NaScSe2 in P3m1, on the lattice of CuScSe2 by r²SCAN => harmonic mean of the directional hole effective masses 0.852 m0, c11 124.3 GPa, c12 76.33 GPa, c13 93.73 GPa, c33 130.7 GPa
H3PO4 (orthophosphoric acid) in Cm, #8, at 2 GPa by mTASK (remark: doubtful) => harmonic mean of the directional hole effective masses 3.337 m0
Cd2O8Pd2Pt in C2/m, #12 by r²SCAN => harmonic mean of the directional hole effective masses 3.188 m0
Bi2YS4Cl in C2/m by vdW-DF3-opt1 => harmonic mean of the directional hole effective masses 0.724 m0
BaCa5O6 in C2/m, +1.5% biaxial strain in the (001) plane by PBEsol (remark: doubtful) => harmonic mean of the directional hole effective masses 1.246 m0
BaCl5ILiSb in P1, #1 by SCAN (remark: doubtful) => harmonic mean of the directional hole effective masses 1.709 m0
Ba2P2Zn in Cmc21, #36 by r²SCAN => harmonic mean of the directional hole effective masses 0.356 m0
Ba4Ge3O10 in I4/mmm, #139 by SOGGA11 (remark: doubtful) => harmonic mean of the directional hole effective masses 1.415 m0
tetragonal CHN in I4mm, #107, at 4 GPa by r²SCAN+rVV10 (remark: doubtful) => harmonic mean of the directional hole effective masses 1.835 m0
monoclinic AgCNS, -0.5% biaxial strain in the (100) plane by PBEsol => harmonic mean of the directional hole effective masses 1.063 m0, strain-induced change in total energy -0.006 meV atom⁻¹, avg. in-plane stress (+ = tension) -0.009 GPa
C2H6Hg in P21/c, #14 by r²SCAN+D3(BJ) (remark: doubtful) => harmonic mean of the directional hole effective masses 1.947 m0
Bi2KNaO12Ti4 in Amm2, #38 by PBEsol (remark: doubtful: it relaxed to a cell whose proportions differ from the given one's by over 8%) => harmonic mean of the directional hole effective masses 1.521 m0
CsPbCO3H in P-6m2, at 3 GPa by PBEsol => harmonic mean of the directional hole effective masses 0.130 m0
C14H8N2Se3 in Pca21 by LDA => harmonic mean of the directional hole effective masses 3.663 m0
AuCl4K5 in C2/m, #12 by revTPSS => harmonic mean of the directional hole effective masses 2.050 m0
orthorhombic ZnGeN2 in Pna21, +2% uniaxial strain along [001], other dimensions held by r²SCAN => harmonic mean of the directional hole effective masses 0.515 m0, strain-induced change in total energy 5.132 meV atom⁻¹, applied uniaxial stress (σ > 0 for tension) 7.266 GPa
Ge2S3Se in Cm by vdW-DF-C09 => harmonic mean of the directional hole effective masses 1.261 m0
CInLi in P63/mmc, #194 by LDA (VWN) => harmonic mean of the directional hole effective masses 0.110 m0
C6H3F3 in C2/c, #15, at 4.5 GPa by r²SCAN+D4 (remark: doubtful) => harmonic mean of the directional hole effective masses 3.822 m0
LaLuSc2Se6 in P3m1, #156 by r²SCAN (remark: doubtful: the cell's symmetry or starting geometry may have kept it from a lower structure) => harmonic mean of the directional hole effective masses 0.313 m0
Cs2PtI6 (cesium hexaiodoplatinate(IV)) in Fm-3m, #225, +1.5% biaxial strain in the (111) plane by r²SCAN (remark: doubtful) => harmonic mean of the directional hole effective masses 1.015 m0
Nb2Se5 in Pmmn, #59 by mBEEF => harmonic mean of the directional hole effective masses 0.879 m0
Al7Sb5As2 in R3m, +2% biaxial strain in the (0001) plane by PBEsol => harmonic mean of the directional hole effective masses 0.214 m0, strain-induced change in total energy 7.905 meV atom⁻¹, avg. in-plane stress (+ = tension) 2.277 GPa
N4Rb2TiW in I-4, #82, -1% biaxial strain in the (001) plane by LAK => harmonic mean of the directional hole effective masses 0.717 m0
AlLa2O6Sc in P-6m2, #187 by SOGGA => harmonic mean of the directional hole effective masses 1.460 m0
Be2S3Te2Zn3 in R3m, #160, +3.6% shear strain between [0001] and [1-100] by PBEsol => harmonic mean of the directional hole effective masses 0.286 m0, strain-induced change in total energy 2.266 meV atom⁻¹, shear stress τ 0.987 GPa
BGa4P5 in R3m, #160 by PBEsol => harmonic mean of the directional hole effective masses 0.224 m0
HfO3 in Cmcm, #63, -1% biaxial strain in the (010) plane by r²SCAN+D3(BJ) (remark: doubtful) => harmonic mean of the directional hole effective masses 3.339 m0
InSbSe in Cm, #8 by rev-vdW-DF2 => harmonic mean of the directional hole effective masses 0.455 m0
CrLi2O4Pb in I-42m, #121 by AM05+U => harmonic mean of the directional hole effective masses 0.365 m0, highest spin magnetic moment among all atomic sites 2.019 μ_B
AsBiCa2OSr2 in I4mm, #107, -1.5% biaxial strain in the (110) plane by PBEsol (remark: doubtful) => harmonic mean of the directional hole effective masses 0.260 m0
O8Sb2Sr3 in R-3m, #166 by LDA (remark: doubtful) => harmonic mean of the directional hole effective masses 2.557 m0